Computed values

[harmonic phonons (r2SCAN+U, with PBEsol+U's Born charges)] Rb2Cu9CdV6O26 in Pm: softest zone-centre optic mode frequency (r²SCAN+U, negative when imaginary) = 32 cm⁻¹, highest Γ-point phonon frequency without LO-TO splitting (r2SCAN+U) = 945 cm⁻¹, r2SCAN+U frequency of the lowest cell-doubling zone-boundary phonon (imaginary modes listed as negative) = 8 cm⁻¹, frequency of the most unstable phonon mode from r²SCAN+U (negative, or 0 if all modes are stable) = 0 cm⁻¹, maximum phonon frequency (r2SCAN+U) = 985 cm⁻¹, mean phonon wavenumber at the r²SCAN+U level = 355 cm⁻¹
[r2SCAN+U, harmonic] iron iridium oxide (FeIrO4) in I4_1md, #109: softest zone-centre optic mode frequency (r²SCAN+U, negative when imaginary) = 126 cm⁻¹, highest Γ-point phonon frequency without LO-TO splitting (r2SCAN+U) = 701 cm⁻¹, r2SCAN+U frequency of the lowest cell-doubling zone-boundary phonon (imaginary modes listed as negative) = 87 cm⁻¹, frequency of the most unstable phonon mode from r²SCAN+U (negative, or 0 if all modes are stable) = 0 cm⁻¹, maximum phonon frequency (r2SCAN+U) = 714 cm⁻¹, mean phonon wavenumber at the r²SCAN+U level = 388 cm⁻¹
[r2SCAN+U, harmonic] Cd3V2O8 in C2/m: softest zone-centre optic mode frequency (r²SCAN+U, negative when imaginary) = 48 cm⁻¹, highest Γ-point phonon frequency without LO-TO splitting (r2SCAN+U) = 852 cm⁻¹, r2SCAN+U frequency of the lowest cell-doubling zone-boundary phonon (imaginary modes listed as negative) = 49 cm⁻¹, frequency of the most unstable phonon mode from r²SCAN+U (negative, or 0 if all modes are stable) = 0 cm⁻¹, maximum phonon frequency (r2SCAN+U) = 905 cm⁻¹, mean phonon wavenumber at the r²SCAN+U level = 350 cm⁻¹
[harmonic phonons (r2SCAN+U, with PBEsol+U's Born charges)] sodium strontium uranium fluoride (NaSr2UF8) in I4/mmm, #139: softest zone-centre optic mode frequency (r²SCAN+U, negative when imaginary) = 88 cm⁻¹, mean phonon wavenumber at the r²SCAN+U level = 213 cm⁻¹, phonon zero-point energy EZP from r2SCAN with a Hubbard U correction = 39.5 meV per atom, maximum phonon frequency (r2SCAN+U) = 425 cm⁻¹, single-axis r.m.s. atomic displacement √⟨u²⟩ of F at T = 0 K (r2SCAN with Hubbard U) = 0.0644 Å, r2SCAN+U mean force constant of F = 76 N/m
[harmonic phonons (r2SCAN+U, with PBEsol+U's Born charges)] PdCrSbO6 in P4_2nm, #102: softest zone-centre optic mode frequency (r²SCAN+U, negative when imaginary) = 73 cm⁻¹, highest Γ-point phonon frequency without LO-TO splitting (r2SCAN+U) = 764 cm⁻¹, r2SCAN+U frequency of the lowest cell-doubling zone-boundary phonon (imaginary modes listed as negative) = 74 cm⁻¹, frequency of the most unstable phonon mode from r²SCAN+U (negative, or 0 if all modes are stable) = 0 cm⁻¹, maximum phonon frequency (r2SCAN+U) = 774 cm⁻¹, mean phonon wavenumber at the r²SCAN+U level = 416 cm⁻¹
[harmonic phonons (r2SCAN+U, with PBEsol+U's Born charges)] CuNiMnO4 in P4122: softest zone-centre optic mode frequency (r²SCAN+U, negative when imaginary) = 65 cm⁻¹, highest Γ-point phonon frequency without LO-TO splitting (r2SCAN+U) = 681 cm⁻¹, r2SCAN+U frequency of the lowest cell-doubling zone-boundary phonon (imaginary modes listed as negative) = 65 cm⁻¹, frequency of the most unstable phonon mode from r²SCAN+U (negative, or 0 if all modes are stable) = 0 cm⁻¹, maximum phonon frequency (r2SCAN+U) = 690 cm⁻¹, mean phonon wavenumber at the r²SCAN+U level = 372 cm⁻¹
[harmonic phonons (r2SCAN+U, with PBEsol+U's Born charges)] SrMgCrF7 in P21/c: softest zone-centre optic mode frequency (r²SCAN+U, negative when imaginary) = 48 cm⁻¹, highest Γ-point phonon frequency without LO-TO splitting (r2SCAN+U) = 622 cm⁻¹, r2SCAN+U frequency of the lowest cell-doubling zone-boundary phonon (imaginary modes listed as negative) = 36 cm⁻¹, frequency of the most unstable phonon mode from r²SCAN+U (negative, or 0 if all modes are stable) = 0 cm⁻¹, maximum phonon frequency (r2SCAN+U) = 635 cm⁻¹, mean phonon wavenumber at the r²SCAN+U level = 299 cm⁻¹